DFT results

Task: estimate the r²SCAN+rVV10 result for Al1 La2 N1 Sr1 [P4/mmm].
Answer: number of electrons in occupied 2p states per N atom 4.1 and occupied N 2p band center relative to the Fermi level -2.62 eV

Task: estimate the r²SCAN+rVV10 result for K10O3I4 [I4/mmm].
Answer: number of electrons in occupied 3p states per K atom 6.0, VBM-referenced center of mass of the occupied K 3p partial DOS -14.10 eV, number of electrons in occupied 2p states per O atom 5.4, VBM-referenced center of mass of the occupied O 2p partial DOS -0.46 eV, number of electrons in occupied 5p states per I atom 5.7 and VBM-referenced center of mass of the occupied I 5p partial DOS -3.72 eV

Task: estimate the r2SCAN meta-GGA result for Ba1 Ga2 Ge1 Zn1 [Imm2].
Answer: number of electrons in occupied 4p states per Ga atom 2.5, occupied Ga 4p band center relative to the Fermi level -3.38 eV, number of electrons in occupied 4s states per Ge atom 1.5, occupied Ge 4s band center relative to the Fermi level -8.65 eV, number of electrons in occupied 4p states per Ge atom 3.4 and occupied Ge 4p band center relative to the Fermi level -2.92 eV

Task: estimate the r2SCAN meta-GGA result for Ho1 Rh1 Zn1 [Pnma].
Answer: number of electrons in occupied 5d states per Ho atom 2.2, occupied Ho 5d band center relative to the Fermi level -2.56 eV, number of electrons in occupied 4d states per Rh atom 8.6, occupied Rh 4d band center relative to the Fermi level -2.43 eV, number of electrons in occupied 3d states per Zn atom 9.9 and occupied Zn 3d band center relative to the Fermi level -7.28 eV

Q: What does r2SCAN meta-GGA give for As2 Ca1 In2 O7 [R32]?
A: The number of electrons in occupied 4p states per As atom is 1.7, the VBM-referenced center of mass of the occupied As 4p partial DOS is -3.75 eV, the number of electrons in occupied 2p states per O atom is 5.0 and the VBM-referenced center of mass of the occupied O 2p partial DOS is -2.79 eV.

Q: What does r2SCAN meta-GGA give for Au3 Ga1 Zr2 [Fmmm]?
A: The number of electrons in occupied 4p states per Ga atom is 2.6 and the occupied Ga 4p band center relative to the Fermi level is -3.38 eV.

Task: estimate the r2SCAN meta-GGA result for Ag3 Sb1 [Pmm2].
Answer: number of electrons in occupied 4d states per Ag atom 9.9, occupied Ag 4d band center relative to the Fermi level -4.90 eV, number of electrons in occupied 5s states per Sb atom 1.8, occupied Sb 5s band center relative to the Fermi level -9.42 eV, number of electrons in occupied 5p states per Sb atom 3.7 and occupied Sb 5p band center relative to the Fermi level -3.69 eV

Task: estimate the r²SCAN+U result for Ca1 Fe2 O5 Sr1 [Pna2<sub>1</sub>].
Answer: number of electrons in occupied 3d states per Fe atom 5.7, VBM-referenced center of mass of the occupied Fe 3d partial DOS -5.78 eV, number of electrons in occupied 2p states per O atom 5.3 and VBM-referenced center of mass of the occupied O 2p partial DOS -2.85 eV

Q: What does r2SCAN meta-GGA give for Ag3 As1 O4 [R3c]?
A: The number of electrons in occupied 2p states per O atom is 5.0 and the VBM-referenced center of mass of the occupied O 2p partial DOS is -4.00 eV.

Q: What does r²SCAN+rVV10 give for Br6 In1 K5 [C2/m]?
A: The number of electrons in occupied 3p states per K atom is 6.0, the VBM-referenced center of mass of the occupied K 3p partial DOS is -12.82 eV, the number of electrons in occupied 5s states per In atom is 1.9, the VBM-referenced center of mass of the occupied In 5s partial DOS is -2.19 eV, the number of electrons in occupied 5p states per In atom is 0.9 and the number of electrons in occupied 4p states per Br atom is 5.7.

Q: What does r2SCAN meta-GGA give for Ca1 O3 Ti1 [Imma]?
A: The number of electrons in occupied 3d states per Ti atom is 2.0, the VBM-referenced center of mass of the occupied Ti 3d partial DOS is -3.23 eV, the number of electrons in occupied 2p states per O atom is 5.1 and the VBM-referenced center of mass of the occupied O 2p partial DOS is -2.15 eV.

Task: estimate the r2SCAN meta-GGA result for Ir1 La1 Sn3 [Pmn2<sub>1</sub>].
Answer: number of electrons in occupied 5s states per Sn atom 1.4, occupied Sn 5s band center relative to the Fermi level -7.30 eV, number of electrons in occupied 5p states per Sn atom 2.5 and occupied Sn 5p band center relative to the Fermi level -2.68 eV

Task: estimate the r2SCAN meta-GGA result for Ge1 Mn7 N2 [P4/mmm].
Answer: number of electrons in occupied 3d states per Mn atom 5.6, occupied Mn 3d band center relative to the Fermi level -3.28 eV, number of electrons in occupied 4s states per Ge atom 1.6, occupied Ge 4s band center relative to the Fermi level -9.24 eV, number of electrons in occupied 4p states per Ge atom 3.5 and occupied Ge 4p band center relative to the Fermi level -3.55 eV

Task: estimate the r2SCAN meta-GGA result for Cu3 Ge4 Pd1 Sr2 [P-4m2].
Answer: number of electrons in occupied 4d states per Pd atom 9.3, occupied Pd 4d band center relative to the Fermi level -3.52 eV, number of electrons in occupied 3d states per Cu atom 9.7, occupied Cu 3d band center relative to the Fermi level -3.34 eV, number of electrons in occupied 4s states per Ge atom 1.6 and occupied Ge 4s band center relative to the Fermi level -8.50 eV

Task: estimate the r²SCAN+U result for Bi3 Mn2 O7 [Cm].
Answer: number of electrons in occupied 6s states per Bi atom 1.7, VBM-referenced center of mass of the occupied Bi 6s partial DOS -9.70 eV, number of electrons in occupied 6p states per Bi atom 1.4, VBM-referenced center of mass of the occupied Bi 6p partial DOS -4.61 eV, number of electrons in occupied 3d states per Mn atom 5.0 and VBM-referenced center of mass of the occupied Mn 3d partial DOS -3.39 eV

Task: estimate the r²SCAN+rVV10 result for CoPd2Te6 [P-31m].
Answer: number of electrons in occupied 5p states per Te atom 4.1 and occupied Te 5p band center relative to the Fermi level -3.44 eV

Task: estimate the r²SCAN+U result for Sr2CoO4 [Pmmn].
Answer: number of electrons in occupied 3d states per Co atom 6.7, occupied Co 3d band center relative to the Fermi level -5.43 eV, number of electrons in occupied 2p states per O atom 5.1 and occupied O 2p band center relative to the Fermi level -2.58 eV

Q: What does r2SCAN meta-GGA give for Hf1 Pd1 Rh1 Sn1 [F-43m]?
A: The number of electrons in occupied 5s states per Sn atom is 1.3, the occupied Sn 5s band center relative to the Fermi level is -8.74 eV, the number of electrons in occupied 5p states per Sn atom is 2.9 and the occupied Sn 5p band center relative to the Fermi level is -3.97 eV.

Q: What does r²SCAN+U give for Li1 O3 Pu1 [Pnma]?
A: The number of electrons in occupied 6d states per Pu atom is 1.5, the VBM-referenced center of mass of the occupied Pu 6d partial DOS is -3.88 eV, the number of electrons in occupied 5f states per Pu atom is 4.6, the VBM-referenced center of mass of the occupied Pu 5f partial DOS is -2.21 eV, the number of electrons in occupied 2p states per O atom is 4.7 and the VBM-referenced center of mass of the occupied O 2p partial DOS is -2.89 eV.

Q: What does r2SCAN meta-GGA give for F4 Mg1 Na2 [Pbam]?
A: The number of electrons in occupied 2p states per F atom is 5.8 and the VBM-referenced center of mass of the occupied F 2p partial DOS is -1.03 eV.

Task: estimate the r²SCAN+rVV10 result for Pb3 S6 U1 [P2<sub>1</sub>/c].
Answer: number of electrons in occupied 3p states per S atom 4.5 and VBM-referenced center of mass of the occupied S 3p partial DOS -2.25 eV

Task: estimate the r2SCAN meta-GGA result for ordered Hf<sub>0.5</sub>Ti<sub>0.5</sub>Nb<sub>3</sub> [Cmmm].
Answer: number of electrons in occupied 5d states per Hf atom 3.0, occupied Hf 5d band center relative to the Fermi level -1.63 eV, number of electrons in occupied 3d states per Ti atom 2.8, occupied Ti 3d band center relative to the Fermi level -1.22 eV, number of electrons in occupied 4d states per Nb atom 4.3 and occupied Nb 4d band center relative to the Fermi level -1.60 eV

Q: What does r2SCAN meta-GGA give for Hf5 Zr1 [P-62m]?
A: The number of electrons in occupied 5d states per Hf atom is 3.0, the occupied Hf 5d band center relative to the Fermi level is -1.75 eV, the number of electrons in occupied 4d states per Zr atom is 3.1 and the occupied Zr 4d band center relative to the Fermi level is -1.73 eV.

Q: What does r²SCAN+rVV10 give for C10H14Cl2CoN2O2 [P-1]?
A: The number of electrons in occupied 2p states per N atom is 3.6, the VBM-referenced center of mass of the occupied N 2p partial DOS is -5.26 eV, the number of electrons in occupied 1s states per H atom is 0.6, the VBM-referenced center of mass of the occupied H 1s partial DOS is -6.97 eV, the number of electrons in occupied 3d states per Co atom is 7.2 and the VBM-referenced center of mass of the occupied Co 3d partial DOS is -1.85 eV.